First-principles data

amorphous-phase InGaZnO4, O atom (neighbours Ga at 1.84 Å (which has 4 O), Zn at 2.02 Å (4 O), In at 2.11 Å (5 O); 3.22 Å from the defect) at an O vacancy (charge +2; the missing O was bonded to 4 Zn; nearest metals Zn at 2.3 Å, Zn at 2.4 Å, Zn at 2.4 Å, Zn at 3.3 Å and Zn at 3.4 Å), spectrum broadened by 1 eV, photon energies calibrated using the experimental ZnO peak by r2SCAN with half a core hole (remark: such values missed their lab check; a learned potential made the glass) → rising-edge energy at 0.25 Mb in the O K-edge absorption spectrum 531.70 eV, center of gravity of the O K-edge absorption from 528 to 548 eV 538.87 eV, energy of the 1st of 3 peaks in the oxygen K-edge X-ray absorption spectrum 534.4 eV, O K-edge XAS peak position (peak 2 of 3) 539.3 eV, O K-edge absorption peak energy (3rd of 3 peaks) 544.7 eV